Compound, System, Theory, Remark, log10 of the desorption rate constant in s⁻¹ at 200 °C, log10 of the desorption rate constant in s⁻¹ at 300 °C, log10 of the desorption rate constant in s⁻¹ at 400 °C
SiH2Cl2 adsorbed on Si-terminated ZrSi2(021) (axes c < a < b), -, detailed balance with unit sticking on rev-vdW-DF2, this method missed its lab check on binding energies, 11.8, 12.5, 12.9
TiF4/γ-TiAl(110) (Al-terminated), -, detailed balance with unit sticking on rev-vdW-DF2, this method missed its lab check on binding energies, -8.3, -3.8, -0.7
P(CH3)3 adsorbed on Al-terminated θ-CuAl2(001), -, detailed balance with unit sticking on rev-vdW-DF2, this method missed its lab check on binding energies, 4.4, 6.4, 7.7
[CH3][N]1[SiH]2[N]([CH3])[C]12[CH3] adsorbed on Co(0001), -, detailed balance with unit sticking on RPBE//rev-vdW-DF2, "the same calculation in rev-vdW-DF2 missed its lab check on binding energies; some starts fell apart, so it may be short-lived", -6.0, -2.0, 0.9
SiF3N(CH3)2/t-MoSi2(112) (Si-terminated), -, detailed balance with unit sticking on optB88-vdW//rev-vdW-DF2, the same calculation in rev-vdW-DF2 missed its lab check on binding energies, 9.3, 10.8, 11.8
HN(CH3)2 on Ni/Si-terminated NiSi(111), -, detailed balance with unit sticking on r2SCAN+rVV10//rev-vdW-DF2, the same calculation in rev-vdW-DF2 missed its lab check on binding energies, -0.6, 2.5, 4.6
SiCl4 adsorbed on Si-terminated C54-TiSi2(111), -, detailed balance with unit sticking on r2SCAN+rVV10//rev-vdW-DF2, the same calculation in rev-vdW-DF2 missed its lab check on binding energies, 12.2, 12.7, 13.0
CH3C(CH2)NCCH2 surface species on a CoSi2(111) slab with silicon termination, -, detailed balance with unit sticking on rev-vdW-DF2, this method missed its lab check on binding energies, -5.0, -0.8, 2.1
CH3CN(ads) on Ir(111), -, detailed balance with unit sticking on optB88-vdW//rev-vdW-DF2, the same calculation in rev-vdW-DF2 missed its lab check on binding energies, 4.6, 6.8, 8.3
SiH3F adspecies on the Si-terminated (011) surface of PtSi (cell axes b < a < c), -, detailed balance with unit sticking on r2SCAN+rVV10//rev-vdW-DF2, the same calculation in rev-vdW-DF2 missed its lab check on binding energies, 12.2, 12.5, 12.7
Al(acac)I2 adsorbed on Al/Co-terminated CoAl(110), acac: acetylacetonate, detailed balance with unit sticking on r2SCAN+rVV10//rev-vdW-DF2, "the same calculation in rev-vdW-DF2 missed its lab check on binding energies; an adsorbate has partly split; some starts fell apart, so it may be short-lived; the slab's lower magnetic state isn't used", -20.9, -14.1, -9.4
CO2 adsorbed on Ni-terminated δ-Ni2Si(100) (axes b < a < c), -, detailed balance with unit sticking on rev-vdW-DF2, this method missed its lab check on binding energies, 11.7, 12.4, 12.8
N2(ads) on Ru(0001), -, detailed balance with unit sticking on rev-vdW-DF2, this method missed its lab check on binding energies, 8.0, 9.3, 10.1
CH3CCH adsorbed on W(110), -, detailed balance with unit sticking on optB88-vdW//rev-vdW-DF2, the same calculation in rev-vdW-DF2 missed its lab check on binding energies, -26.8, -19.1, -13.6
"Al(Me-amd)(C2H5)2 on NiAl(110), mixed Al/Ni termination", "Me-amd: N,N'-dimethylacetamidinate", detailed balance with unit sticking on r2SCAN+rVV10//rev-vdW-DF2, the same calculation in rev-vdW-DF2 missed its lab check on binding energies, 5.0, 7.8, 9.8
HF surface species on a RuAl(100) slab with aluminum termination, -, detailed balance with unit sticking on optB88-vdW//rev-vdW-DF2, "the same calculation in rev-vdW-DF2 missed its lab check on binding energies; some starts fell apart, so it may be short-lived", 10.9, 11.4, 11.7
NHNH(ads) on Rh(211), -, detailed balance with unit sticking on r2SCAN+rVV10//rev-vdW-DF2, the same calculation in rev-vdW-DF2 missed its lab check on binding energies; the slab's lower magnetic state isn't used, -13.5, -8.0, -4.3
SiHF3 adsorbed on Si-terminated NiSi2(111), -, detailed balance with unit sticking on rev-vdW-DF2, this method missed its lab check on binding energies, 13.5, 13.7, 13.8
MoO2Cl(ads) on Mo(111), -, detailed balance with unit sticking on r2SCAN+rVV10//rev-vdW-DF2, the same calculation in rev-vdW-DF2 missed its lab check on binding energies, -59.6, -45.8, -36.2
CH3CH(CH3)CH3 on Hf/N-terminated HfN(100), -, detailed balance with unit sticking on optB88-vdW//rev-vdW-DF2, the same calculation in rev-vdW-DF2 missed its lab check on binding energies; the program warned about an electronic state, 10.5, 11.3, 11.9
CH3C(O)NCH2 adsorbed on Cu(111), -, detailed balance with unit sticking on r2SCAN+rVV10//rev-vdW-DF2, the same calculation in rev-vdW-DF2 missed its lab check on binding energies, 0.1, 3.3, 5.6
atomic I adsorbed on Co/Si-terminated CoSi(100), -, detailed balance with unit sticking on r2SCAN+rVV10//rev-vdW-DF2, the same calculation in rev-vdW-DF2 missed its lab check on binding energies; the slab's lower magnetic state isn't used, -15.4, -10.3, -6.7
CH3CH(CH3)CH3 adsorbed on Al/Rh-terminated RhAl(110), -, detailed balance with unit sticking on optB88-vdW//rev-vdW-DF2, the same calculation in rev-vdW-DF2 missed its lab check on binding energies, 9.8, 10.8, 11.4
Al(CH3CH(CH2)CH3)2(CH2CHCH2) adsorbed on Al/Ir-terminated IrAl(110), -, detailed balance with unit sticking on rev-vdW-DF2, "this method missed its lab check on binding energies; a pose with a barely broken bond is lower; some starts fell apart, so it may be short-lived", -10.2, -4.8, -1.1
AlH2(N(CH3)2) adsorbate on the Al-terminated (110) surface of Al3Ta, -, detailed balance with unit sticking on r2SCAN+rVV10//rev-vdW-DF2, the same calculation in rev-vdW-DF2 missed its lab check on binding energies, -10.2, -5.3, -1.8
HI surface species on a TaSi2(10-12) slab with silicon termination, -, detailed balance with unit sticking on rev-vdW-DF2, this method missed its lab check on binding energies, 11.4, 11.9, 12.3
CH4 adsorbed on N-terminated ε-TaN(10-11), -, detailed balance with unit sticking on r2SCAN+rVV10//rev-vdW-DF2, the same calculation in rev-vdW-DF2 missed its lab check on binding energies, 9.0, 9.9, 10.4
CH3NH2(ads) on Ni(111), -, detailed balance with unit sticking on r2SCAN+rVV10//rev-vdW-DF2, the same calculation in rev-vdW-DF2 missed its lab check on binding energies, 4.3, 6.4, 7.8
SiBr3I adsorbed on the Si-terminated TiSi(210) surface (b < c < a), -, detailed balance with unit sticking on rev-vdW-DF2, "this method missed its lab check on binding energies; some starts fell apart, so it may be short-lived", 7.5, 9.1, 10.2